Simulation summary

monoclinic Ba<sub>2</sub>Sr<sub>3</sub>In<sub>2</sub> (No. 12) by DFT (r2SCAN) => μ_In -0.11 μB
monoclinic Rb<sub>3</sub>K<sub>2</sub>PuO<sub>6</sub> (No. 12) by r²SCAN+U => μ_Pu 1.31 μB
TlMn3I8 (R-3m) by r²SCAN+U+rVV10 => μ_Tl -0.07 μB, μ_Mn 4.63 μB
TiCoPtIn (F-43m) by DFT (r2SCAN) => μ_Ti 0.11 μB, μ_Co 1.75 μB, μ_Pt 0.16 μB
Cu3SnO4 (I-42m) by r²SCAN+U => μ_O 0.07 μB
triclinic CuC<sub>10</sub>N<sub>2</sub>H<sub>6</sub>Br<sub>6</sub> (No. 2) by r²SCAN+rVV10 => μ_Cu 0.54 μB, μ_N 0.05 μB
tetragonal Cs<sub>3</sub>CuBr<sub>5</sub> (No. 97) by r²SCAN+U+rVV10 => μ_Cu 0.52 μB
monoclinic Mg(VO)<sub>2</sub>(PO<sub>4</sub>)<sub>2</sub> (No. 5) by r²SCAN+U => μ_V 0.70 μB
trigonal RbTl<sub>3</sub>Cr<sub>2</sub>Cl<sub>9</sub> (No. 164) by r²SCAN+U+rVV10 => μ_Cr 3.08 μB
orthorhombic Y<sub>5</sub>Al<sub>2</sub>Se<sub>2</sub> (No. 64) by DFT (r2SCAN) => μ_Al -0.03 μB
trigonal Rb<sub>3</sub>Sr(BO<sub>3</sub>)<sub>2</sub> (No. 164) by DFT (r2SCAN) => μ_O 0.11 μB
orthorhombic Cr<sub>3</sub>Rh<sub>3</sub>Ir<sub>2</sub> (No. 71) by DFT (r2SCAN) => μ_Ir -0.40 μB
tetragonal europium oxyfluoride (No. 129) by DFT (r2SCAN) => μ_Eu 5.96 μB, μ_O -0.13 μB
tetragonal La<sub>2</sub>NiPt<sub>4</sub>Sn<sub>3</sub> (No. 115) by DFT (r2SCAN) => μ_Ni 0.23 μB
tetragonal Mn<sub>6</sub>NiPt (No. 123) by DFT (r2SCAN) => μ_Ni 0.30 μB, μ_Pt 0.13 μB
rhombohedral RbEuS<sub>2</sub> (No. 166) by r²SCAN+rVV10 => μ_Eu 6.31 μB, μ_S -0.18 μB